According to PBEsol+DMFT, MgLa2Co2 (P4/mbm) has a largest lasting moment of a d shell in the paramagnet of 0.491 μB and a largest instantaneous moment of a d shell of 1.487 μB.